Computed values

| Compound | System | Theory | Remark | Energy of the transition state with respect to the neutral dangling bond plus free H₂O [eV] |
|---|---|---|---|---|
| threefold-coordinated Si atom (O_3≡Si•) near the interface of SiO₂ on Si(001) (model 4) | 3.3 Å into the amorphous SiO2 from interface 1, total charge 0, reaction: Si• + H2O → Si-OH + H | LC-ωPBE | one path at one site in one model; the bonds that change differ from those named; a higher saddle may be missing; only one step of a longer route, starting from an intermediate; not checked against measurements | 0.49 |